First-principles data

Task: estimate the r2SCAN result for Ba₂Pb₃O₈ (barium lead oxide) (C2/m, monoclinic).
Answer: distance to the next valence band 0.14 eV

Task: estimate the r²SCAN+rVV10 result for C₁₆H₂₀FNO₂ (P1, triclinic).
Answer: distance to the next valence band 0.05 eV